crystal & symmetry & system & theory & result \\
\hline
V$_4$Sn$_2$CN & #164 & - & r2SCAN meta-GGA & imaginary part of the interband dielectric function at 3 eV 15; imaginary part of the interband dielectric function at 5 eV 12 \\
ScIrGe & #129 & - & r2SCAN meta-GGA & nearest-neighbour bond length d(Ir–Ge) 2.56 Å; nearest-neighbour bond length d(Sc–Ir) 2.83 Å \\
Y6NiSi2S14 & P3 & - & r²SCAN shifted to the HSE06 gap & photon energy at which the direct absorption coefficient reaches 1 μm⁻¹ 3.06 eV; calculated blueshift of the absorption onset from the bandgap 0.15 eV; photon energy at which the direct absorption coefficient reaches 10 μm⁻¹ 3.78 eV; direct optical absorption coefficient α at λ = 589 nm 0.00 per μm; ideal solar cell efficiency for a 0.5 μm thick absorber with direct absorption only 3.6 % \\
Ag$_4$Zn$_2$Al & #65 & - & r2SCAN meta-GGA & Drude plasma energy ħΩ_p 6.69 eV; rms Fermi velocity ⟨v_F²⟩^(1/2) 9.89 ×10⁵ m/s; resistivity–mean free path product (ρλ) 11.5 ×10⁻¹⁶ Ω m²; minimum plasma energy ħω_p 6.14 eV; maximum Drude plasma frequency 7.58 eV; ρλ along the most favorable axis 9.39 ×10⁻¹⁶ Ω m² \\
C$_9$H$_{14}$Cl$_6$N$_2$O$_4$ & #4 & - & r²SCAN+rVV10 & average Bader charge of C 0.62 e; average Bader charge of H 0.20 e; average Bader charge of O -1.27 e; average Bader charge of N -1.14 e; average Bader charge of Cl -0.18 e \\
Ta$_3$Nb$_2$Ir & #65 & 193Ir Mössbauer spectrum & r2SCAN meta-GGA & isomer shift at Ir nuclei with respect to a metallic Ir absorber 1.18 mm/s \\
Mg2CdSeS2 & Cmc21 & - & r²SCAN+rVV10 & electron m* (∥ c) 0.25 mₑ; electron effective mass m$_e$* along the a direction 0.25 mₑ; effective mass of electrons along the crystallographic b axis 0.26 mₑ \\
NaLaCl$_4$ & #15 & - & r²SCAN+rVV10 & average Bader charge of Na 0.88 e; average Bader charge of La 2.15 e; average Bader charge of Cl -0.76 e \\
Y$_2$Ir$_3$CuAl$_4$ & #115 & - & r2SCAN meta-GGA & average Bader charge of Y 1.81 e; average Bader charge of Ir -3.35 e; average Bader charge of Cu -0.84 e; average Bader charge of Al 1.82 e \\
Ba$_2$Y$_2$Zn$_8$O$_{13}$ & #8 & - & r2SCAN meta-GGA & mean atoms-in-molecules (AIM) basin volume for Ba 24.7 Å^3; mean atoms-in-molecules (AIM) basin volume for Y 13.4 Å^3; mean atoms-in-molecules (AIM) basin volume for Zn 11.3 Å^3; mean atoms-in-molecules (AIM) basin volume for O 14.5 Å^3 \\
C$_{13}$H$_8$Br$_3$CuN$_2$O & #7 & - & r²SCAN+rVV10 & per-atom electron population of the occupied C(2p) states 2.6; DOS-weighted average of E − E$_{VBM}$ over occupied C 2p states -6.14 eV; per-atom electron population of the occupied O(2p) states 3.9; DOS-weighted average of E − E$_{VBM}$ over occupied O 2p states -6.91 eV; per-atom electron population of the occupied Br(4p) states 5.2; DOS-weighted average of E − E$_{VBM}$ over occupied Br 4p states -3.64 eV \\
Li$_2$Ta$_3$N$_5$ & #12 & - & r2SCAN meta-GGA & Drude plasma energy ħΩ_p 3.65 eV; rms Fermi velocity ⟨v_F²⟩^(1/2) 5.86 ×10⁵ m/s; resistivity–mean free path product (ρλ) 23.3 ×10⁻¹⁶ Ω m²; minimum plasma energy ħω_p 2.55 eV; maximum Drude plasma frequency 4.95 eV; ρλ along the most favorable axis 14.6 ×10⁻¹⁶ Ω m² \\